* GaP, Sb_Ga, q = +2, defect density 1×10²⁰ cm⁻³, without phonon-carrier scattering: r²SCAN + T-matrix and Boltzmann transport (remark: this method missed its lab check on dopants that give free carriers; the defect's scattering is probably a little low) mean phonon-defect scattering rate from the force-constant change alone (0.5 THz) 0.0017 ns⁻¹, mean phonon-defect scattering rate from the force-constant change alone (1 THz) 0.033 ns⁻¹, mean phonon-defect scattering rate from the force-constant change alone (1.5 THz) 0.19 ns⁻¹, mean phonon-defect scattering rate from the force-constant change alone (2 THz) 0.88 ns⁻¹, mean phonon-defect scattering rate from the force-constant change alone (3 THz) 26 ns⁻¹